First-principles data

We ran PBE0-D3(BJ)//ωB97X-D3(BJ) on the NF + Cl⁺ + 2e⁻ channel in the electron ionization of gas-phase NFCl (remark: not checked against measurements) and found that its thermochemical threshold at 0 K is 15.05 eV. When the OH⁻ + WF3 fragmentation channel in DEA to gaseous WF3(OH) is calculated with r2SCAN-D4//ωB97X-D3(BJ) (remark: not checked against measurements; a ground state's spin is unsure), the thermochemical threshold at 0 K is 2.99 eV. We ran r2SCAN-D4//ωB97X-D3(BJ) on the gas-phase ion-pair formation e⁻ + AlMe3(AsH3) → AlMe3⁻ + AsH3⁺ + e⁻ (remark: not checked against measurements) and found that its thermochemical threshold at 0 K is 10.00 eV. We ran ωB97M-V//ωB97X-D3(BJ) on the gas-phase dissociative ionization e⁻ + GaMe(OtBu) → Ga(OtBu) + CH3⁺ + 2 e⁻ (remark: not checked against measurements) and found that its thermochemical threshold at 0 K is 10.60 eV. We ran B2GP-PLYP-D3(BJ)//ωB97X-D3(BJ) on the gas-phase ion-pair dissociation e⁻ + TaI3 → TaI2⁺ + I⁻ + e⁻ (remark: not checked against measurements; a ground state's spin is unsure) and found that its thermochemical threshold at 0 K is 7.79 eV. We ran r2SCAN-D4//ωB97X-D3(BJ) on the gas-phase dissociative electron attachment e⁻ + RhMeCl → RhMe⁻ + Cl (remark: not checked against measurements) and found that its thermochemical threshold at 0 K is 2.53 eV. When the gas-phase ion-pair dissociation e⁻ + IrClBr3 → IrBr3⁺ + Cl⁻ + e⁻ is calculated with ωB97M-V//ωB97X-D3(BJ) (remark: not checked against measurements; a ground state's spin is unsure), the thermochemical threshold at 0 K is 7.91 eV. We ran B2GP-PLYP-D3(BJ)//ωB97X-D3(BJ) on the gas-phase dissociative electron attachment e⁻ + Ti(CH2SiMe3)Cl3 → Ti(CH2SiMe3)Cl2⁻ + Cl (remark: not checked against measurements) and found that its thermochemical threshold at 0 K is 2.78 eV. We ran PBE0-D3(BJ)//ωB97X-D3(BJ) on TeCl⁻ formation through loss of neutral NH2 in DEA to gaseous TeCl(NH2) (remark: not checked against measurements) and found that its thermochemical threshold at 0 K is 0.06 eV. When the gas-phase dissociative ionization e⁻ + HfCpF → HfCp⁺ + F + 2 e⁻ is calculated with B2GP-PLYP-D3(BJ)//ωB97X-D3(BJ) (remark: not checked against measurements; a ground state's spin is unsure), the thermochemical threshold at 0 K is 12.89 eV. We ran ωB97M-V//ωB97X-D3(BJ) on the electron-induced fragmentation of a free GeH3(NiPr2) molecule into GeH3 + NiPr2⁺ + 2e⁻ with the ion in a rearranged structure (remark: not checked against measurements) and found that its thermochemical threshold at 0 K is 8.01 eV. We ran PBE0-D3(BJ)//ωB97X-D3(BJ) on the gas-phase ion-pair formation e⁻ + CF3NF2 → CF3⁺ + NF2⁻ + e⁻ (parent molecule: pentafluoromethylamine) (remark: not checked against measurements) and found that its thermochemical threshold at 0 K is 10.72 eV. We ran r2SCAN-D4//ωB97X-D3(BJ) on the OH⁻ + Re DEA channel of gaseous Re(OH) (remark: not checked against measurements; includes a large, rough spin-orbit shift) and found that its thermochemical threshold at 0 K is 2.19 eV. When the gas-phase dissociative electron attachment e⁻ + EtNH2 → CH2NH2⁻ + CH3 (parent molecule: ethylamine) is calculated with B2GP-PLYP-D3(BJ)//ωB97X-D3(BJ) (remark: not checked against measurements), the thermochemical threshold at 0 K is 4.00 eV. When the gas-phase DEA reaction AlBr2 + e⁻ → AlBr + Br⁻ is calculated with r2SCAN-D4//ωB97X-D3(BJ) (remark: not checked against measurements), the thermochemical threshold at 0 K is -0.61 eV. When the gas-phase dissociative ionization e⁻ + Li(OAc) → Li⁺ + OAc + 2 e⁻ is calculated with B2GP-PLYP-D3(BJ)//ωB97X-D3(BJ) (remark: not checked against measurements), the thermochemical threshold at 0 K is 10.59 eV. We ran r2SCAN-D4//ωB97X-D3(BJ) on the gas-phase dissociative ionization e⁻ + ZnMe(CH2Ph) → Zn(CH2Ph)⁺ + CH3 + 2 e⁻ (remark: not checked against measurements) and found that its thermochemical threshold at 0 K is 9.55 eV. We ran r2SCAN-D4//ωB97X-D3(BJ) on the gas-phase ion-pair formation e⁻ + SiCl2(NMe3) → SiCl(NMe3)⁺ + Cl⁻ + e⁻ (remark: not checked against measurements) and found that its thermochemical threshold at 0 K is 6.79 eV. We ran PBE0-D3(BJ)//ωB97X-D3(BJ) on the gas-phase DEA reaction VI4 + e⁻ → VI3 + I⁻ (remark: not checked against measurements) and found that its thermochemical threshold at 0 K is -1.18 eV. When the gas-phase DEA reaction SnFBr3 + e⁻ → SnBr3⁻ + F is calculated with PBE0-D3(BJ)//ωB97X-D3(BJ) (remark: not checked against measurements), the thermochemical threshold at 0 K is 0.43 eV. When the gas-phase dissociative ionization e⁻ + GeMe2Br → GeMe2 + Br⁺ + 2 e⁻ is calculated with CCSD(T)//ωB97X-D3(BJ) (remark: not checked against measurements; a structure keeps a stray imaginary mode), the thermochemical threshold at 0 K is 14.17 eV. When dissociative ionization of gaseous Ta(NH2) to Ta + NH2⁺ + 2 e⁻ by electron impact is calculated with CCSD(T)//ωB97X-D3(BJ) (remark: not checked against measurements; an atom's spin-orbit lowering may be too small), the thermochemical threshold at 0 K is 15.02 eV. We ran CCSD(T)//ωB97X-D3(BJ) on the gas-phase dissociative ionization e⁻ + BH(NMe3) → B(NMe3) + H⁺ + 2 e⁻ (remark: not checked against measurements; a ground state's spin is unsure) and found that its thermochemical threshold at 0 K is 17.24 eV. When the OH⁻ + InF2 fragmentation channel in DEA to gaseous InF2(OH) is calculated with r2SCAN-D4//ωB97X-D3(BJ) (remark: not checked against measurements), the thermochemical threshold at 0 K is 1.63 eV. When the gas-phase dissociative electron attachment e⁻ + VMe3 → VMe2 + CH3⁻ is calculated with CCSD(T)//ωB97X-D3(BJ) (remark: not checked against measurements), the thermochemical threshold at 0 K is 2.29 eV. We ran CCSD(T)//ωB97X-D3(BJ) on the MoF3 + S⁺ + 2e⁻ channel in the electron ionization of gas-phase MoSF3 (remark: not checked against measurements; some of this molecule's thresholds have a large triples correction) and found that its thermochemical threshold at 0 K is 14.11 eV. When the gas-phase electron-impact dissociative ionization e + TaF5(OH2) → TaF5⁺ + H2O + 2e is calculated with ωB97M-V//ωB97X-D3(BJ) (remark: not checked against measurements), the thermochemical threshold at 0 K is 14.28 eV. We ran r2SCAN-D4//ωB97X-D3(BJ) on the gas-phase reaction e + Ir(C2H4) → Ir⁺ + C2H4 + 2e (remark: not checked against measurements; a ground state's spin is unsure) and found that its thermochemical threshold at 0 K is 11.05 eV. We ran PBE0-D3(BJ)//ωB97X-D3(BJ) on the gas-phase ion-pair formation e⁻ + SnF(NH2) → Sn(NH2)⁺ + F⁻ + e⁻ (remark: not checked against measurements) and found that its thermochemical threshold at 0 K is 8.51 eV. When the gas-phase dissociative electron attachment e⁻ + Ru(EtCp)Me → RuMe + EtCp⁻ is calculated with PBE0-D3(BJ)//ωB97X-D3(BJ) (remark: not checked against measurements), the thermochemical threshold at 0 K is 2.14 eV. We ran ωB97M-V//ωB97X-D3(BJ) on the gas-phase dissociative electron attachment e⁻ + GeH(vinyl) → Ge(vinyl) + H⁻ (remark: not checked against measurements) and found that its thermochemical threshold at 0 K is 2.17 eV. When the gas-phase DEA reaction RuOF3 + e⁻ → RuOF2⁻ + F is calculated with CCSD(T)//ωB97X-D3(BJ) (remark: not checked against measurements; some of this molecule's thresholds have a large triples correction), the thermochemical threshold at 0 K is 0.36 eV.